Calculations on a freestanding (111)-oriented ZrO2 thin film 6 cation layers thick, cut from the ferroelectric orthorhombic Pca2_1 phase (P ∥ c, 1×2 supercell of area 92 Å², 2 OH⁻/H⁺ adsorbate pairs on the +/− polar faces, 2 La on Zr sites plus 1 V_O, dopants in the first cation layer at the − face) with LDA on r2SCAN+rVV10 geometries (remark: not checked against measurements; includes a lasting rearrangement of the host) yield a solution energy (taking up hexagonal La2O3 and giving off monoclinic ZrO2) of -1.063 eV per La. Calculations on an m-Hf0.5Zr0.5O2 (111) slab in vacuum (P21/c, 6 cation layers) (Hf and Zr in alternate planes, bare, doped with 1 La for Hf and 1 interstitial H per 49 Å² cell, dopants in the middle layers) with one-shot HSE06 on r2SCAN+rVV10 orbitals and geometries (remark: not checked against measurements) yield a solution energy (taking up hexagonal La2O3 and H2O and giving off monoclinic HfO2) of 0.986 eV per La.